DFT results

Q: What does SevenNet-0 (machine-learned potential) give for CoPt2Ni9 intermetallic (No. 123) (+1.6% uniaxial strain along [100])?
A: The volume is 11.7 Å³ per atom.

Q: What does r²SCAN give for CrB-type ScSi (Cmcm)?
A: The volume is 18.1 Å³ per atom.

Q: What does rVV10 give for C8H12P4 (No. 2) (at 3 GPa)?
A: The volume is 10.3 Å³ per atom.

Q: What does MACE-MPA-0 (machine-learned potential) give for Ni7AgCuSn3 intermetallic (No. 44)?
A: The volume is 13.7 Å³ per atom.

Q: What does LDA give for Mn3FeAl4 (P4/mmm) (-4.5% uniaxial strain along [001])?
A: The volume is 11.8 Å³ per atom.

Q: What does LDA give for MnRhCoGe (F-43m) (-1% uniaxial strain along [111])?
A: The volume is 12.1 Å³ per atom.

Task: estimate the GGA-PBEsol result for the molybdenum ruthenium nickel silicide MoRu3NiSi7 (No. 25).
Answer: volume 14.7 Å³ per atom

Q: What does PET-OMat-S (machine-learned potential) give for Pt2Ge2SSe3 (No. 139) (at 4 GPa)?
A: The volume is 18.4 Å³ per atom.

Task: estimate the GGA-PBEsol result for HfTa2SiC4 (P3m1).
Answer: volume 13.4 Å³ per atom

Q: What does HSE give for the barium zinc silicide BaZn3Si (No. 129)?
A: The volume is 21.7 Å³ per atom.

Q: What does GFN1-xTB (tight binding) give for InGaP2 (P3m1) (+1.5% biaxial strain in the (0001) plane)?
A: The volume is 24.7 Å³ per atom.

Task: estimate the GGA-PBEsol result for BaRhO6I (No. 149) (remark: doubtful: two programs disagree under PBEsol).
Answer: volume 15.5 Å³ per atom